## barium indate in P4/mmm, no. 123, positive charge carriers (holes)
r2SCAN + SOC results
remark: The undoped crystal's own electrons and holes change the coefficient by 10 μV/K or more up to 10¹⁸ per cm³ at 600 K and up to 10¹⁹ at 900 K, and the second set's often at heavier doping and lower temperature too. Those values, of which some even have their sign reversed, hang on the gap, and on giving electrons and holes the same relaxation time. r2SCAN usually makes a gap too narrow. HSE06 gives these bands a gap of 1.45 eV
highest power factor over relaxation time (300 K): 13 ×10¹⁰ W/(m K² s)
highest power factor over relaxation time (600 K): 33 ×10¹⁰ W/(m K² s)
highest power factor over relaxation time (900 K): 62 ×10¹⁰ W/(m K² s)

## pyrite-type magnesium ditelluride, positive charge carriers (holes)
r2SCAN + SOC results
highest power factor over relaxation time (300 K): 21 ×10¹⁰ W/(m K² s)
highest power factor over relaxation time (600 K): 43 ×10¹⁰ W/(m K² s)
highest power factor over relaxation time (900 K): 57 ×10¹⁰ W/(m K² s)